DFT results

PET-MAD-S 1.6 (machine-learned potential) predicts that NbZn2In (P4/mmm) has a formation energy of -0.2 eV per atom.
r²SCAN predicts that B5P2AsSb2 (R3m) has a formation energy of 0.1 eV per atom.
SevenNet-0 (machine-learned potential) gives TaTiCo2 (Pmmm) (ordered variant in Pmmm) a formation energy of -0.3 eV per atom.
PET-MAD-S 1.6 (machine-learned potential) predicts that ZnIn2SnN4 (Pm) has a formation energy of -0.1 eV per atom.
r²SCAN predicts that W2Ir3Zn (P4/mmm) has a formation energy of -0.3 eV per atom.
MS1 gives Ti2Ni4CdGa (P4/mmm) a formation energy of -0.3 eV per atom.
DFT-LDA predicts that Sr4Zn3Si (Pmm2) (remark: doubtful: it includes the strain energy of another functional's geometry) has a formation energy of -0.2 eV per atom.
DFT-LDA gives TiNi2Al5 (P2/m) a formation energy of -0.3 eV per atom.